Task: estimate the r²SCAN+U+rVV10 shifted to the HSE06 gap result for NaCa2MnCl8 in P2/m.
Answer: static refractive index n(0) 1.79, clamped-ion dielectric permittivity ε(∞) 3.21, 589 nm refractive index 1.92, Δn (long-wavelength limit) 0.154, refractive-index anisotropy at 589 nm 0.302 and direct absorption edge (α = 1 μm⁻¹) 2.28 eV

Q: What does r²SCAN+U shifted to the HSE06 gap give for ZnNi9O10 in P-1?
A: The static refractive index n(0) is 2.17, the clamped-ion dielectric permittivity ε(∞) is 4.73, the 589 nm refractive index is 2.24, the Δn (long-wavelength limit) is 0.002, the refractive-index anisotropy at 589 nm is 0.002 and the Abbe number is 25.

Q: What does r²SCAN+rVV10 shifted to the HSE06 gap give for K₂ReOBr₅ in #107?
A: The static refractive index n(0) is 1.95, the clamped-ion dielectric permittivity ε(∞) is 3.80, the 589 nm refractive index is 2.05, the Δn (long-wavelength limit) is 0.042, the refractive-index anisotropy at 589 nm is 0.079 and the direct absorption edge (α = 1 μm⁻¹) is 2.61 eV.

Q: What does r²SCAN+rVV10 shifted to the HSE06 gap give for C₁₄H₁₀ClP in #4?
A: The static refractive index n(0) is 1.88, the clamped-ion dielectric permittivity ε(∞) is 3.55, the 589 nm refractive index is 1.94, the Δn (long-wavelength limit) is 0.159, the refractive-index anisotropy at 589 nm is 0.180 and the Abbe number is 22.

Task: estimate the r²SCAN shifted to the HSE06 gap result for Li2WSiN4 in I-4.
Answer: static refractive index n(0) 2.25, clamped-ion dielectric permittivity ε(∞) 5.08, 589 nm refractive index 2.33, Δn (long-wavelength limit) 0.067, refractive-index anisotropy at 589 nm 0.072 and Abbe number 22

Task: estimate the r²SCAN shifted to the HSE06 gap result for MgSe₂ in #166.
Answer: static refractive index n(0) 2.71, clamped-ion dielectric permittivity ε(∞) 7.33, 589 nm refractive index 2.67, Δn (long-wavelength limit) 0.715, refractive-index anisotropy at 589 nm 1.676 and direct absorption edge (α = 1 μm⁻¹) 0.90 eV

Task: estimate the r²SCAN shifted to the HSE06 gap result for ZnRhF5 in C2/c.
Answer: static refractive index n(0) 1.70, clamped-ion dielectric permittivity ε(∞) 2.90, 589 nm refractive index 1.74, Δn (long-wavelength limit) 0.033, refractive-index anisotropy at 589 nm 0.048 and Abbe number 26

Task: estimate the r²SCAN shifted to the HSE06 gap result for half-Heusler HfPdSn in F-43m.
Answer: static refractive index n(0) 4.08, clamped-ion dielectric permittivity ε(∞) 16.7, 589 nm refractive index 5.17, direct absorption edge (α = 1 μm⁻¹) 1.76 eV, calculated excess of the optical onset over the energy gap 1.19 eV and direct absorption edge (α = 10 μm⁻¹) 1.86 eV

Q: What does r²SCAN shifted to the HSE06 gap give for Na5GaGe2 in P21/m?
A: The static refractive index n(0) is 3.63, the clamped-ion dielectric permittivity ε(∞) is 13.1, the 589 nm refractive index is 3.24, the Δn (long-wavelength limit) is 1.315, the refractive-index anisotropy at 589 nm is 1.020 and the direct absorption edge (α = 1 μm⁻¹) is 1.02 eV.

Q: What does r²SCAN+rVV10 shifted to the HSE06 gap give for RbNdTe₄ in #125?
A: The static refractive index n(0) is 2.95, the clamped-ion dielectric permittivity ε(∞) is 8.70, the 589 nm refractive index is 4.04, the Δn (long-wavelength limit) is 0.798, the refractive-index anisotropy at 589 nm is 1.877 and the direct absorption edge (α = 1 μm⁻¹) is 1.89 eV.

Q: What does r²SCAN+U shifted to the HSE06 gap give for NH₄Fe(HAsO₄)₂ in #2?
A: The static refractive index n(0) is 1.75, the clamped-ion dielectric permittivity ε(∞) is 3.06, the 589 nm refractive index is 1.78, the Δn (long-wavelength limit) is 0.074, the refractive-index anisotropy at 589 nm is 0.082 and the Abbe number is 30.

Q: What does r²SCAN+rVV10 shifted to the HSE06 gap give for InSn₂Br₅ in #140?
A: The static refractive index n(0) is 2.45, the clamped-ion dielectric permittivity ε(∞) is 6.03, the 589 nm refractive index is 2.65, the Δn (long-wavelength limit) is 0.084, the refractive-index anisotropy at 589 nm is 0.137 and the Abbe number is 9.0.

Task: estimate the r²SCAN+rVV10 shifted to the HSE06 gap result for Ba₂CaTe₃ in #70.
Answer: static refractive index n(0) 2.38, clamped-ion dielectric permittivity ε(∞) 5.65, 589 nm refractive index 2.59, Δn (long-wavelength limit) 0.005, refractive-index anisotropy at 589 nm 0.013 and direct absorption edge (α = 1 μm⁻¹) 2.73 eV

Q: What does r²SCAN+rVV10 shifted to the HSE06 gap give for La₃YSe₆ in #14?
A: The static refractive index n(0) is 2.57, the clamped-ion dielectric permittivity ε(∞) is 6.61, the 589 nm refractive index is 2.77, the Δn (long-wavelength limit) is 0.093, the refractive-index anisotropy at 589 nm is 0.113 and the Abbe number is 9.5.

Task: estimate the r²SCAN shifted to the HSE06 gap + spin-orbit coupling result for Rb2PbI2Br2 in I4/mmm.
Answer: static refractive index n(0) 2.03, clamped-ion dielectric permittivity ε(∞) 4.11, 589 nm refractive index 2.22, Δn (long-wavelength limit) 0.008, refractive-index anisotropy at 589 nm 0.002 and direct absorption edge (α = 1 μm⁻¹) 1.76 eV

Q: What does r²SCAN shifted to the HSE06 gap give for Cs₂RbKV₂O₇ in #12?
A: The static refractive index n(0) is 1.78, the clamped-ion dielectric permittivity ε(∞) is 3.15, the 589 nm refractive index is 1.81, the Δn (long-wavelength limit) is 0.096, the refractive-index anisotropy at 589 nm is 0.102 and the Abbe number is 31.